| Formula | Space group | System | Functional | Remark | Result |
|---|---|---|---|---|---|
| the gas-phase reaction Al(CH3CH(CH3)O)(CH3)2 + cyclo[NHSiH2NHSiH2] → Al(cyclo[NSiH2NHSiH2])(CH3)2 + CH3CH(CH3)OH | - | second reactant: a molecular model of a silazane ring of two Si; surface modeled: silicon nitride | transition-state theory with Eckart tunneling on PBE0-D3(BJ)//ωB97X-D3(BJ) | not checked against measurements; a structure keeps a stray imaginary mode; overstated, as the saddle lies below the reactants | log₁₀ of the second-order rate constant (cm³ molecule⁻¹ s⁻¹) in the infinite-pressure limit at 100 °C -12.4; log₁₀ of the second-order rate constant (cm³ molecule⁻¹ s⁻¹) in the infinite-pressure limit at 200 °C -11.9; log₁₀ of the second-order rate constant (cm³ molecule⁻¹ s⁻¹) in the infinite-pressure limit at 300 °C -12.1; log₁₀ of the second-order rate constant (cm³ molecule⁻¹ s⁻¹) in the infinite-pressure limit at 400 °C -12.6 |
| ZrSn2 | Fddd | r2SCAN structure, axes a < b < c | LAK + Boltzmann transport with a constant mean free path | not checked against measurements | three-axis average of the transverse orbital MR at a field-mean free path product of 100 T nm 0.93 %; three-axis average of the transverse orbital MR at a field-mean free path product of 1000 T nm 32 %; longitudinal orbital MR ratio [ρ(B) − ρ(0)]/ρ(0) at Bℓ = 100 T nm, three-axis mean 0.43 %; longitudinal orbital MR ratio [ρ(B) − ρ(0)]/ρ(0) at Bℓ = 1000 T nm, three-axis mean 13 % |
| clean Cu(111) | - | intact adsorbed CF3COOH, coverage = 1.14/nm2 | r2SCAN on r2SCAN+rVV10 geometries | - | work function after adsorption 4.89 eV |
| tetragonal P4mm PbTiO3(001) ferroelectric capacitor with Pt(001) electrodes under short-circuit boundary conditions | - | 17 cation planes thick, ending in PbO, fcc Pt strained to fit the film, abrupt single-domain model, with La in place of all the outermost cations at its top interface, at the top electrode | r2SCAN+rVV10 | this method missed its lab check; carriers spilled into the film in r2SCAN+rVV10, so barriers and fields reflect a pinned band edge, not the interface; a band edge is near the Fermi level in r2SCAN+rVV10, so carriers may spill into the film; includes any change in the interface's bonding | change in the interfacial barrier E_C − E_F on ferroelectric switching (P away from minus toward the electrode) 2.22 eV; electron barrier for polarization away from the electrode minus that for polarization toward it, with the difference scaled to a thick film 2.98 eV; effective screening length λ_eff 0.144 Å |
| gaseous Ge(CF3)4 | - | - | PBE0-D3(BJ) | - | Ge-C internuclear separation (center-ligand) 2.005 Å; intrinsic atomic orbital charge on the central Ge 0.71 e; Bader charge of the central Ge atom 1.54 e |
| gaseous BaH2 | - | name: barium dihydride | ωB97M-V//ωB97X-D3(BJ) | - | positive-ion energy change on relaxing from the neutral's geometry (ion undergoes rearrangement) -2.32 eV; anion relaxation energy (E_relaxed − E_neutral geometry) -0.06 eV |
| 4H-SiC | - | defect pair of C-site F and the Si vacancy, 4H polytype, charge -2, spin 1/2, on the hexagonal site of Si and the quasi-cubic site of C, about C1 symmetry, nucleus: C with 3 Si at 1.79 to 1.80 Å, 3.38 Å from the atom with the most spin | r2SCAN on HSE06 geometries | in a test radical the isotropic part was over 25% off the all-electron value | ¹³C Fermi contact term a 24.4 MHz; ¹³C anisotropic hyperfine parameter b (A∥ = a + 2b) 5.39 MHz |
| amorphous indium gallium zinc oxide with an atomic ratio of In:Ga:Zn = 3:1:2 | - | O atom (bonded to 3 In and 1 Zn; 2.70 Å from the defect) at interstitial H (charge -1; as H on metal; nearest metals Zn at 1.8 Å, In at 1.8 Å, Ga at 2.3 Å, Zn at 2.6 Å and In at 3.5 Å) | HSE06 on r2SCAN geometries | such values missed their lab check; a learned potential made the glass; usually not the lowest form at this charge | C_Q(¹⁷O) -2.07 MHz |
| clean Mo(110) | - | MoOCl4 adsorbed on a full inhibitor layer of acetic acid (bound by AcOH → C2H3O* + O* + ½ H2; 3.9 per nm²), less one molecule per cell,, 1.54 nm² of surface per supercell | r2SCAN+rVV10 | not checked against measurements | adsorption energy for molecular (undissociated) adsorption, negative if favourable -3.86 eV |
| gaseous SFCl | - | name: chlorofluorosulfur | ωB97M-V//ωB97X-D3(BJ) | - | weight of S-centered 3p orbitals in the vertical-ionization hole orbital 69 %; weight of Cl-centered 3p orbitals in the vertical-ionization hole orbital 22 %; weight of F-centered 2p orbitals in the vertical-ionization hole orbital 9 %; r_rms of the orbital vacated on vertical ionisation 1.5 Å |
| gas-phase dissociative ionization e⁻ + MoO(Me-amd) → MoO⁺ + Me-amd + 2 e⁻ | - | Me-amd: N,N'-dimethylacetamidinato | CCSD(T)//ωB97X-D3(BJ) | not checked against measurements; some of this molecule's thresholds have a large triples correction; a ground state's spin is unsure | thermodynamic threshold energy at 0 K 12.11 eV |
| a free-standing (100) film of 6 cation layers cut from polar orthorhombic (Pca21) ZrO2 | - | polar axis c, with 3 H2O taken up on each face per 26 Å² cell | HSE06 on r2SCAN+rVV10 geometries | not checked against measurements; some molecules are loosely bound and turn easily; sensitive to the arrangement of H | vacuum-level difference ΔE_vac between the two sides (absolute value) 0.04 eV; IE shift vs. bare film (from bulk E_v, avg. of both faces) -1.21 eV |
| amorphous SiO2 with 4.1 OH per 100 Å² of surface | - | reaction O-H* + EtI → O-C2H5* + HI (EtI = iodoethane), 10 Pa gas pressure, 1.45 nm² cell | transition-state theory on r2SCAN+rVV10 | this method missed its lab check on sticking probabilities; one patch of a glass that a learned potential made; the slab has a lower form | Arrhenius activation energy referenced to the adsorbed state at 250 °C 1.94 eV; log10 of the attempt frequency for reaction from the adsorbed state in s⁻¹ at 250 °C 12.9; base-10 logarithm of the unimolecular rate constant from the adsorbed state in s⁻¹ at 250 °C -5.8; log10 of the back-reaction rate constant in s⁻¹ at 250 °C -0.8; base-10 logarithm of the reactive sticking coefficient, 250 °C -15.9 |
| gaseous CuH2 | - | name: copper dihydride | ωB97M-V without VV10//ωB97X-D3(BJ) | - | molecular dipole moment 2.00 D |
| anatase TiO2/HfO2 (001) superlattice | - | P21/m phase, 2/2 cation-layer periodicity, no external stress | LDA | not checked against measurements | calculated bandgap energy 2.46 eV |
| amorphous In-Ga-Zn oxide (In:Ga:Zn = 4:1:1) | - | O atom (bonded to 4 In; 2.63 Å from the defect) at an O vacancy (charge +2; the missing O was bonded to 3 In and 1 Zn; nearest metals Zn at 2.1 Å, In at 2.4 Å, In at 2.7 Å, In at 2.8 Å and Ga at 3.2 Å) | r2SCAN | not checked against measurements; a learned potential made the glass; includes a lasting rearrangement of the glass; without the cell's charged background, about 0.2 eV higher per unit of positive charge; with the core hole its sign may differ | O 1s binding energy shift without final-state effects, relative to the O average in the defect-free film 0.18 eV; initial-state chemical shift of the O 1s XPS binding energy from the same atom's defect-free value 0.14 eV |
| Mn at the Σ11 [1-10] symmetric tilt grain boundary with (113) boundary plane in fcc Ir | - | substitutional (Ir replaced), solute loading 2.72 atoms per nm² | LDA | - | manganese solute magnetic moment 2.44 μ_B |
| the gas-phase reaction ZrCl3(NHMe) → ZrCl3 + NHMe | - | - | r2SCAN-D4//PBE0-D3(BJ) | not checked against measurements | bond dissociation enthalpy (BDE) at 298 K 377.5 kJ/mol |
| two-atom system of uncharged Mg and Xe in free space | - | lowest state found, E(AB) − E(A) − E(B) | scalar-relativistic LDA | not checked against measurements | E_int at R = 1.1 Å 82.50 eV; E_int at R = 1.2 Å 58.93 eV; E_int at R = 1.3 Å 42.81 eV; E_int at R = 1.4 Å 31.26 eV; E_int at R = 1.5 Å 22.78 eV; E_int at R = 1.6 Å 16.56 eV |
| W cluster with 3 atoms on Ta(110) | - | energetically preferred flat adsorption geometry | r2SCAN+rVV10 | - | shortest W-W internuclear distance in the cluster 2.53 Å; d_min to surface Ta 2.48 Å; Σq_Bader over the cluster atoms -1.29 e; Σm_Hirshfeld over the cluster atoms (spin only) 0.0 μ_B; adhesion energy relative to the free cluster frozen in its supported geometry (positive = bound) 14.53 eV |
| two-atom system of uncharged O and Sr in free space | - | collision: head-on, energy: CM frame, electronic state: lowest found | scalar-relativistic LDA | not checked against measurements | distance of closest approach r_0 at E = 1 eV 1.378 Å; distance of closest approach r_0 at E = 3 eV 1.330 Å; distance of closest approach r_0 at E = 10 eV 1.213 Å; distance of closest approach r_0 at E = 30 eV 1.048 Å; distance of closest approach r_0 at E = 100 eV 0.840 Å; distance of closest approach r_0 at E = 300 eV 0.640 Å |
| supported Al_3 cluster on bare ZrN(100) | - | lowest-energy isomer identified, without surface reaction | RPBE | the same calculation in r2SCAN+rVV10 missed its lab check | −E_form per atom of the adsorbed cluster, relative to isolated adatoms (positive = stable) 0.24 eV; reaction energy for cluster(N) → cluster(N−1) + isolated adatom, all adsorbed 0.21 eV; formation energy per atom with respect to bulk metal 0.23 eV; cohesive energy per atom of the adsorbed cluster, including its bonding to the surface, vs. free atoms (positive = bound) 2.93 eV |
| 2H-WSe2 | - | defect pair of Se-site Cl and Se-site O, 2H stacking, cell parameters taken from experiment, defect charge +1 | r2SCAN | such values missed their lab check, which had only other elements | initial-state chemical shift of the W 4f binding energy with respect to the defect-free host, averaged over 3 atoms located 1.8 Å from the center of the defect 0.96 eV; initial-state chemical shift of the Se 3d binding energy with respect to the defect-free host, averaged over 6 atoms located 3.5 Å from the center of the defect 0.45 eV; initial-state chemical shift of the Se 3d binding energy with respect to the defect-free host, averaged over 5 atoms located 3.8 Å from the center of the defect 0.44 eV |
| the aqueous equilibrium [Ge(C2H3O2)(OH)3(H2O)] ⇌ [Ge(C2H3O2)(OH)4]⁻ + H⁺ | - | ligand, in any protonation state: acetate | ωB97M-V/C-PCM//B3LYP-D4 with no outer waters and a literature proton hydration energy | the same calculation in ωB97M-V/SMD missed its lab check | acid dissociation exponent at 25 °C -0.1 |